| formula | space group | case | method | result |
|---|---|---|---|---|
| Rh2Ni3 | R-3m | (0001) surface, 10.3 Å film | HSE06 | DOS near EF (about ±0.2 eV) 0.425 states/eV per atom; spin polarization near the Fermi level -27.20 %; maximum spin magnetic moment on a single atom 1.247 μB |
| MnSn2 | I4/mcm | Lu_Sn, 1 in 16 | HSE03 | DOS near EF (about ±0.4 eV) 0.456 states/eV per atom; spin polarization near the Fermi level -17.66 %; net spin magnetic moment per cell 32 μB; maximum spin magnetic moment on a single atom 4.319 μB |